Calculated properties

rMS-RPBEl predicts that tetragonal ScPtPdZn [I-4m2] (remark: doubtful: it includes the strain energy of another functional's geometry) has an E_form of -0.90 eV/atom.
GAM predicts that NiAg7Al8 [Pm-3m] has an E_form of 0.09 eV/atom.
HSE06 predicts that orthorhombic CsPO2H2 [Pnma] has an E_form of -1.38 eV/atom.
SOGGA gives trigonal ordered Sc2Co3In0.5Ga0.5 [P-3m1] an E_form of -0.36 eV/atom.
r²SCAN predicts that orthorhombic ordered Mg0.2Hg0.8S0.2Te0.8 [Imm2] has an E_form of -0.40 eV/atom.
PBEsol predicts that hexagonal YNiSn [P-62m] has an E_form of -0.74 eV/atom.
AM05 predicts that Ir2Rh3Co5 [P3m1] (remark: doubtful: it includes the strain energy of another functional's geometry) has an E_form of 0.07 eV/atom.
BEEF-vdW gives tetragonal Ta5VMo4 [P4/mmm] (remark: doubtful: it includes the strain energy of another functional's geometry) an E_form of -0.14 eV/atom.
MACE-MPA-0 (machine-learned potential) gives monoclinic ordered RbO2I0.5Cl0.5 [C2/m] an E_form of -0.91 eV/atom.
PBEsol gives trigonal LaCuS2 [P3m1] an E_form of -1.40 eV/atom.
PBEsol gives monoclinic SrSiAs2O8 [C2/m] an E_form of -2.02 eV/atom.
BLYP gives AuGaTe3 [P-1] (remark: doubtful: it includes the strain energy of another functional's geometry) an E_form of 0.02 eV/atom.
r²SCAN predicts that monoclinic ordered Mg0.4Cd0.6Se0.4Te0.6 [Cm] has an E_form of -0.88 eV/atom.
HSE06 predicts that Y4RuCu3 [P4/mmm] (remark: doubtful: it includes the strain energy of another functional's geometry) has an E_form of -0.32 eV/atom.
HSE06 predicts that trigonal Mg3IrCu2 [P-3m1] (remark: doubtful: it includes the strain energy of another functional's geometry) has an E_form of -0.23 eV/atom.
BLYP predicts that rhombohedral Zn2Al3MnS8 [R-3m] (remark: doubtful: it includes the strain energy of another functional's geometry) has an E_form of -0.95 eV/atom.